Computed values

1. RuSrO3 in I4/mcm, under 5 GPa pressure: PET-OMat-S (machine-learned potential) relative enthalpy ΔH vs. the Cmcm polymorph -28.12 meV per atom